Simulation summary

| compound | system | functional | remark | result |
|---|---|---|---|---|
| bare monoclinic HfO2(001) | surface Hf atom (bonded to 6 O, and to S of the adsorbate; 1.0 Å below the adsorbate-free surface's top heavy atom) beside reacted EtSH (split into C2H5S (on Hf) and H (on O)), coverage 0.95 per nm² | r2SCAN ΔSCF on r2SCAN+rVV10 geometries | its lab check passed, but had no case like this; the surface is metastable, as it has a lower form; other products may be lower; less sure for a transition metal in a compound | core-level Hf 4f7/2 binding-energy shift (relative to the substrate's own line) 0.14 eV; initial-state part of the Hf 4f7/2 shift (relative to the substrate's own line) 0.13 eV; final-state (screening) part of the Hf 4f7/2 shift (relative to the substrate's own line) 0.01 eV |
| (101) face of alpha-cristobalite SiO2 carrying 4.9 hydroxyls per square nanometre as single silanols | Hf atom (in Cl2HHfO; bonded to O and 2 Cl, and to 2 O of the surface) of the adsorbed product of the step O-HfCl3* + H2O → O-HfCl2(OH)* + HCl (earlier: HfCl4 binds at O-H and loses Cl as HCl), adsorbed at an areal density of 0.61/nm² | r2SCAN ΔSCF on r2SCAN+rVV10 geometries | not checked against measurements; the product may have lower forms; less sure for a transition metal in a compound | core-level Hf 4f7/2 binding-energy shift (relative to Hf bonded to 4 Cl in gaseous HfCl4) -0.96 eV; initial-state part of the Hf 4f7/2 shift (relative to Hf bonded to 4 Cl in gaseous HfCl4) -0.52 eV; final-state (screening) part of the Hf 4f7/2 shift (relative to Hf bonded to 4 Cl in gaseous HfCl4) -0.44 eV |